Simulation summary

transition-state theory on RPBE//r2SCAN+rVV10 run on α-cristobalite SiO2(101) with 4.9 single silanols per nm², reaction O-Hf(C5H5)2Me* + H2O → O-Hf(C5H5)2(OH)* + CH4 (co-reactant's ligand exchange; following O-H* + HfCp2Me2 → O-Hf(C5H5)2Me* + CH4; the grafted Hf is bonded to one O of the surface), 1.63 nm² cell (remark: r2SCAN+rVV10 missed its lab check on barriers; the saddle may be that of another motion) finished: log10 of the rate constant in s⁻¹ from the adsorbed state at 300 °C = 3.5, log10 of the rate constant in s⁻¹ from the adsorbed state at 400 °C = 4.9
transition-state theory on rev-vdW-DF2//r2SCAN+rVV10 run on bare bixbyite In2O3(111), ligand transfer O* + SOF2 → O-SOF* + F*, which hands F to a top In atom (originally bonded to 5 O), 1.78 nm² cell (remark: not checked against measurements; a higher saddle may lie on the way; a ligand has nearly transferred in the adsorbed state) finished: log10 of the rate constant (s⁻¹) from the adsorbed state at 150 °C = 2.9, log10 of the rate constant (s⁻¹) from the adsorbed state at 250 °C = 4.9, log10 of the rate constant (s⁻¹) from the adsorbed state at 350 °C = 6.3
transition-state theory on HSE06-D3(BJ)//r2SCAN+rVV10 run on NH2-functionalized Si(100)-(2×1) with one NH2/H pair on each dimer, identically oriented throughout the row, reaction N-H* + ZrCp(NMe2)3 → N-Zr(C5H5)(NMe2)2* + HNMe2 (first ligand exchange), simulation box cross-sectional area: 1.18 nm2 (remark: r2SCAN+rVV10 missed its lab check on barriers) finished: log10 of the rate constant (s⁻¹) for reaction from the adsorbed state at 100 °C = 6.1, log10 of the rate constant (s⁻¹) for reaction from the adsorbed state at 200 °C = 7.2, log10 of the rate constant (s⁻¹) for reaction from the adsorbed state at 300 °C = 8.0, log10 of the rate constant (s⁻¹) for reaction from the adsorbed state at 400 °C = 8.5
transition-state theory on RPBE//r2SCAN+rVV10 run on otherwise adsorbate-free Ge(001)-(2×1), reaction F* + H* → HF(g) (recombinative desorption) at facing atoms of two dimer rows (Ge-F and Ge-H), slab model with a 2.56 nm² lateral cell (remark: r2SCAN+rVV10 missed its lab check on barriers) finished: log10(k/s⁻¹) at 300 °C = 0.6, log10(k/s⁻¹) at 400 °C = 2.5, log10(k/s⁻¹) at 500 °C = 3.9
transition-state theory on HSE06-D3(BJ)//r2SCAN+rVV10 with a ωB97M-V cluster correction run on silicon (110) passivated with hydrogen except at the sites involved, reaction SnH3* + H* → SnH2* + H2(g) (elimination from an adsorbed fragment; the group's H leaves with the other site's H) at two bonded surface atoms (Ge-SnH3 and Ge-H), simulation box cross-sectional area: 1.25 nm2 (remark: not checked against measurements) finished: log10 of the barrier-crossing rate constant (k in s⁻¹) at 400 °C = -0.8, log10 of the barrier-crossing rate constant (k in s⁻¹) at 600 °C = 2.4, log10 of the barrier-crossing rate constant (k in s⁻¹) at 800 °C = 4.4, log10 of the barrier-crossing rate constant (k in s⁻¹) at 1000 °C = 5.8
transition-state theory on rev-vdW-DF2//r2SCAN+rVV10 run on chlorinated alpha-Al2O3(0001), terminal Cl at 5.1 per nm² and bridging OH at 5.1 per nm², reaction O-H* + SiCl4 → O-SiCl3* + HCl (first ligand exchange), simulation box cross-sectional area: 1.37 nm2 (remark: r2SCAN+rVV10 missed its lab check on barriers) finished: log10 of the rate constant (s⁻¹) for reaction from the adsorbed state at 300 °C = -13.6, log10 of the rate constant (s⁻¹) for reaction from the adsorbed state at 400 °C = -10.0
transition-state theory on rev-vdW-DF2//r2SCAN+rVV10 run on Cu(100) clean surface, reaction Ti(NMe2)4 → Ti(NMe2)3* + NMe2* (dissociative adsorption), slab model with a 1.01 nm² lateral cell (remark: r2SCAN+rVV10 missed its lab check on barriers; crowded by its periodic images) finished: log10 of the rate constant in s⁻¹ from the adsorbed state at 100 °C = 5.8, log10 of the rate constant in s⁻¹ from the adsorbed state at 200 °C = 7.2, log10 of the rate constant in s⁻¹ from the adsorbed state at 300 °C = 8.2, log10 of the rate constant in s⁻¹ from the adsorbed state at 400 °C = 8.9
transition-state theory on RPBE//r2SCAN+rVV10 run on bare surface of amorphous InGaZnO4, reaction N2H4 → NHNH2* + H* (dissociative adsorption), simulation box cross-sectional area: 1.16 nm2 (remark: r2SCAN+rVV10 missed its lab check on barriers; a lower path may exist; one patch of a glass that a learned potential made) finished: log10 of the rate constant (s⁻¹) for reaction from the adsorbed state at 100 °C = -0.5, log10 of the rate constant (s⁻¹) for reaction from the adsorbed state at 200 °C = 2.3, log10 of the rate constant (s⁻¹) for reaction from the adsorbed state at 300 °C = 4.2, log10 of the rate constant (s⁻¹) for reaction from the adsorbed state at 400 °C = 5.5
transition-state theory on RPBE//r2SCAN+rVV10 run on hydroxylated hexagonal La2O3(0001) surface with 10.0 OH/nm², reaction O-H* + O-Zr(NMe2)3* → (O)2Zr(NMe2)2* + HNMe2 (later ligand exchange; following O-H* + Zr(NMe2)4 → O-Zr(NMe2)3* + HNMe2; the grafted Zr is bonded to one O and two OH of the surface), slab model with a 1.20 nm² lateral cell (remark: r2SCAN+rVV10 missed its lab check on barriers) finished: log10(k/s⁻¹) at 100 °C = 11.4, log10(k/s⁻¹) at 200 °C = 11.7, log10(k/s⁻¹) at 300 °C = 11.9, log10(k/s⁻¹) at 400 °C = 12.0
transition-state theory on RPBE//r2SCAN+rVV10 run on clean GaN(10-10) surface, reaction PH3(g) → PH2* + H* (dissociative adsorption; PH2 goes to the Ga atom and H to the N atom) at two top atoms that face each other across a trough (bare Ga and bare N), slab model with a 1.32 nm² lateral cell (remark: r2SCAN+rVV10 missed its lab check on barriers) finished: log10 of the rate constant in s⁻¹ from the adsorbed state at 700 °C = 11.9, log10 of the rate constant in s⁻¹ from the adsorbed state at 900 °C = 12.1
transition-state theory on RPBE//r2SCAN+rVV10 run on hydroxylated monoclinic ZrO2(-111) with 4.5 bridging OH/nm², reaction O-H* + AlMe2Cl → O-AlMeCl* + CH4 (first ligand exchange), slab model with a 1.33 nm² lateral cell (remark: r2SCAN+rVV10 missed its lab check on barriers; a lower path may exist) finished: log10 of the rate constant in s⁻¹ from the adsorbed state at 100 °C = 1.8, log10 of the rate constant in s⁻¹ from the adsorbed state at 200 °C = 4.0, log10 of the rate constant in s⁻¹ from the adsorbed state at 300 °C = 5.5, log10 of the rate constant in s⁻¹ from the adsorbed state at 400 °C = 6.5
transition-state theory on RPBE//r2SCAN+rVV10 run on otherwise bare InAs(110), reaction In(CH3)2* → InCH3* + CH3* (decomposition of an adsorbed fragment; the group's CH3 moves to a surface In atom that is three or more bonds from its site, and its In atom bonds to a surface In atom that is bonded to its site) at two bonded surface atoms (In-CH3 and As-In(CH3)2), slab model with a 1.57 nm² lateral cell (remark: r2SCAN+rVV10 missed its lab check on barriers) finished: log10(k/s⁻¹) at 400 °C = 7.3, log10(k/s⁻¹) at 550 °C = 8.2, log10(k/s⁻¹) at 700 °C = 8.8
transition-state theory on RPBE//r2SCAN+rVV10 run on amorphous Si3N4 functionalized with NH2 (4.3/nm²) and NH (4.3/nm²), etch step (*N)3Si(NH2) + HF(g) + NH3(g) → (*N)3SiF + NH3(g) + NH3(g) (HF replacing NH2, with NH3 as the proton's relay), initial d(Si-N) = 1.73, 1.73, 1.79, 1.79 Å at the reacting Si, 1.73 Å bond broken, cell area 1.16 nm² (remark: r2SCAN+rVV10 missed its lab check on barriers; a proton is already shared or passed in the adsorbed state; its edge-sharing tetrahedra may be unusually reactive; one patch of a glass that a learned potential made; one site of one small amorphous model; the surface is metastable, as it has a lower form; this method's largest rise lies between other states) finished: log10 of the rate constant in s⁻¹ for reaction from the adsorbed state at 25 °C = -5.0, log10 of the rate constant in s⁻¹ for reaction from the adsorbed state at 250 °C = 2.7, log10 of the rate constant in s⁻¹ for reaction from the adsorbed state at 600 °C = 6.8
transition-state theory on r2SCAN+rVV10 run on GaF3(01-12) slab at its fivefold-coordinated site, ligand transfer F* + BBr3 → Br* + BFBr2, which hands Br to a top Ga atom (originally bonded to 5 F), periodic surface cell, 2.01 nm² in area (remark: this method missed its lab check on barriers; a lower path may exist; the products lie above the transition state; the saddle may be that of another motion) finished: log10 of the rate constant (s⁻¹) from the adsorbed state at 150 °C = 11.1, log10 of the rate constant (s⁻¹) from the adsorbed state at 250 °C = 11.4, log10 of the rate constant (s⁻¹) from the adsorbed state at 350 °C = 11.7
transition-state theory on rev-vdW-DF2//r2SCAN+rVV10 run on otherwise bare InSb(110), reaction AsH2C(CH3)3(g) + CH3* → AsHC(CH3)3* + CH4(g) (exchange with a surface group; the molecule's H atom bonds to the surface group's C atom, and the rest of the molecule stays on the surface) at a surface In atom, co-adsorbed H on an adjacent Sb, slab supercell with 1.80 nm² surface area per side (remark: not checked against measurements) finished: log10 of the rate constant in s⁻¹ from the adsorbed state at 300 °C = 3.7, log10 of the rate constant in s⁻¹ from the adsorbed state at 400 °C = 5.0, log10 of the rate constant in s⁻¹ from the adsorbed state at 500 °C = 5.9
transition-state theory on rev-vdW-DF2//r2SCAN+rVV10 run on bare anatase TiO2(101), reaction TiCl4 → TiCl3* + Cl* (dissociative adsorption), 1.16 nm² cell (remark: r2SCAN+rVV10 missed its lab check on barriers) finished: log10 of the rate constant (s⁻¹) for reaction from the adsorbed state at 100 °C = 10.6, log10 of the rate constant (s⁻¹) for reaction from the adsorbed state at 200 °C = 11.3, log10 of the rate constant (s⁻¹) for reaction from the adsorbed state at 300 °C = 11.7, log10 of the rate constant (s⁻¹) for reaction from the adsorbed state at 400 °C = 12.0